With r2SCAN+rVV10, we obtain for a substrate-free Hf₀.₅Zr₀.₅O₂ film 3 cation layers thick, cut parallel to the (111) plane of the monoclinic P21/c crystal (Hf and Zr in alternate planes, with 4 H2O taken up on each face per 49 Å² cell) (remark: not checked against measurements) an E − E_ref (ref.: bulk monoclinic P21/c with isolated H₂O at 0 K) of -86.3 meV per cation.
With one-shot HSE06 on r2SCAN+rVV10 orbitals and geometries, we obtain for a vacuum-separated ZrO₂ (110) slab containing 4 cation planes and constructed from the tetragonal structure (space group P42/nmc) (indexed on a 3.6 × 3.6 × 5.2 Å cell, with 2 H2O taken up on each face per 26 Å² cell) (remark: not checked against measurements) an E − E_ref (ref.: bulk monoclinic P21/c with isolated H₂O at 0 K) of 50.0 meV per cation and an E_rel of the parent crystal (reference: bulk monoclinic P21/c) of 96.6 meV per cation.
Calculations on a substrate-free HfO₂ film 5 cation layers thick, cut parallel to the (1̄11) plane of the monoclinic P21/c crystal (with 3 H2O taken up on each face per 44 Å² cell) with r2SCAN+rVV10 (remark: not checked against measurements) yield an E − E_ref (ref.: bulk monoclinic P21/c with isolated H₂O at 0 K) of -18.8 meV per cation.